Simulation summary

Task: estimate the HISS result for BaRuY3(001) surface (space group Pmma) (thickness t = 6.6 Å).
Answer: density of states within about 0.2 eV of the Fermi energy 1.141 states/eV per atom

Q: What does MS0 give for the (100) surface of ScHf2Zn9 (space group C2/m) (12.5 Å film)?
A: The density of states within about 0.2 eV of the Fermi energy is 0.616 states/eV per atom.

Task: estimate the PBEsol result for InMgSc3(001) surface (space group Cmcm) (thickness t = 7.0 Å).
Answer: density of states within about 0.2 eV of the Fermi energy 1.359 states/eV per atom

Q: What does WC give for the (100) surface of La2Rh2Bi (space group P4/mbm) (11.5 Å film) (remark: doubtful)?
A: The density of states within about 0.2 eV of the Fermi energy is 0.664 states/eV per atom.